{"compound": "CuGe2As3", "space_group": "Imm2", "system": "(010) surface, 11.8 Å film", "method": "PET-OMAD-S (machine-learned potential)", "E_surf [J m-2]": 0.7}
{"compound": "LaCu4Ga6", "space_group": "P-6m2", "system": "Pb_Ga (12-fold site), sublattice concentration 1/18", "method": "r²SCAN", "N(E) within ~0.4 eV of EF [states/eV per atom]": 0.313}
{"compound": "YHfSb", "system": "thin film exposing the (100) face, thickness ≈ 8 Å, indices referred to the ordered cell", "method": "HSE06", "N(E) within ~0.2 eV of EF [states/eV per atom]": 0.874}
{"compound": "Cd4Hg2Se5Te", "space_group": "Cm", "system": "neutral Va_Cd (site 4 of 4), pure-element reservoirs, 36-atom supercell", "method": "HSE06", "remark": "doubtful: it includes the strain energy of another functional's geometry", "E_form [eV]": 3.8}
{"compound": "Pt2S3Se", "system": "two-dimensional structure", "method": "HSE06", "calculated largest gap near EF [eV]": 2.433, "calculated energy gap between occupied and unoccupied states [eV]": 2.433}
{"compound": "Mg3Zr4", "space_group": "P6_3/m", "system": "(0001)-oriented surface, 7.5 Å thick", "method": "r2SCAN+rVV10", "N(E) within ~0.2 eV of EF [states/eV per atom]": 0.990}
{"compound": "ScGeSbTe4", "space_group": "P1", "system": "neutral Va_Te (next to 1 Ge, 1 Sb and 2 Sc), pure-element reservoirs, 28-atom supercell", "method": "r²SCAN", "remark": "doubtful: it includes the strain energy of another functional's geometry", "E_form [eV]": 1.5}
{"compound": "NbB2", "space_group": "P-3m1", "system": "Si_Nb, sublattice concentration 1/18", "method": "r2SCAN+D3(BJ)", "N(E) within ~0.4 eV of EF [states/eV per atom]": 0.316}
{"compound": "Cd4Zn4SSe7", "space_group": "Pm", "system": "Tl_Cd (site 4 of 4), sublattice concentration 1/8", "method": "HSE06", "calculated energy gap between occupied and unoccupied states [eV]": 0.000}
{"compound": "Ti2Nb2CN3", "space_group": "P4mm", "system": "(110)-oriented surface, 4.3 Å thick", "method": "r²SCAN", "WF [eV]": 2.9}
{"compound": "LaInOSe2", "space_group": "P4/nmm", "system": "(100)-oriented surface, 6.1 Å thick", "method": "PBEsol+D3(BJ)", "E_surf [J m-2]": 1.1}
{"compound": "Sc3As2Te", "space_group": "P6_3/mmc", "method": "r²SCAN", "cell parameter a [Å]": 3.954, "lattice parameter c [Å]": 19.53}